Computed values

Cd3CoS2Se2 [Amm2, orthorhombic], AFM stacking of FM (001) layers by DFT (PBE) -> net magnetic moment 0.00 μB/atom
F6LiMnV [P4_2nm, tetragonal] by MS2 -> net magnetic moment 0.78 μB/atom
Ni6Pt [R-3m, rhombohedral], FM by DFT (PBE) -> net magnetic moment 0.59 μB/atom
N2VW [P4/mmm, tetragonal] by DFT (PBE) -> net magnetic moment 0.18 μB/atom
Bi2GaO6Ru [P4/mmm, tetragonal], under 8 GPa by DFT (PBE) -> net magnetic moment 0.11 μB/atom
As2MnO6 [P-31m, trigonal] by r2SCAN+rVV10 -> net magnetic moment 0.56 μB/atom
L12-ordered NiPt3 by DFT (PBE) -> net magnetic moment 0.00 μB/atom
O4TiV [P2_1/m, monoclinic] by DFT (PBE) -> net magnetic moment 0.17 μB/atom
CrN2Nb [Imma, orthorhombic] by DFT (PBEsol) -> net magnetic moment 0.56 μB/atom
Tl2CoCrF7 [Imma] by r2SCAN meta-GGA -> net magnetic moment 0.27 μB/atom
Co3Fe2Ni3 [Pmmm, orthorhombic], (001) biaxial strain, ε = +3% by DFT (PBEsol) -> net magnetic moment 1.48 μB/atom
CCTO (CCTO) by DFT (PBEsol) -> net magnetic moment 0.15 μB/atom